Computed values

ZnSnTe2 in R-3m by r2SCAN meta-GGA -> average volume per atom 27.6 Å³ per atom
orthorhombic In$_4$GaN$_5$ in Immm by PET-MAD-S 1.6 (machine-learned potential) -> average volume per atom 12.0 Å³ per atom